Calculated properties

Calculations on Mg2Rh3Ga5 (space group C2/c) with DFT-r2SCAN yield a DOS(EF) of 0.36 per eV per atom.

With r2SCAN shifted to the HSE06 gap, we obtain for VSbO5 (space group C2/c) a refractive index at 27° from [001] at a wavelength of 589 nm of 1.97, a refractive index at 589 nm for light polarized at 51° to a of 2.04 and a nb(589 nm) of 2.07.

Calculations on Ti6AuZn5 (space group Cmmm) with DFT-r2SCAN yield a net magnetization of 0.00 μ_B/atom.

Calculations on Pd6SiAs2 (space group P-62m) with DFT-r2SCAN yield a mean atomic volume of 15.0 Å^3/atom.

Calculations on Gd5Si4 (space group Pnma) with DFT-r2SCAN yield a Gd 5d projected DOS at the Fermi level (states/eV per Gd atom) of 0.51, a Gd 4f projected DOS at the Fermi level (states/eV per Gd atom) of 0.002 and a Si 3p projected DOS at the Fermi level (states/eV per Si atom) of 0.088.

With DFT-r2SCAN, we obtain for La4Ir (space group I41/amd) a local magnetic moment on La of 0.06 Bohr magnetons.

With DFT-r2SCAN, we obtain for alpha-Pb3V2O8 a mean Pb Bader volume of 21.6 Å^3, a mean V Bader volume of 7.4 Å^3 and a mean O Bader volume of 14.9 Å^3.

Calculations on Ag2ScGaSe4 (space group I-4) with r2SCAN+rVV10 yield an electron occupation of the 4p subshell per gallium atom of 1.7, an electron occupation of the 4p subshell per selenium atom of 4.7 and a selenium 4p band centre (filled states only, valence band top at zero) of -2.35 eV.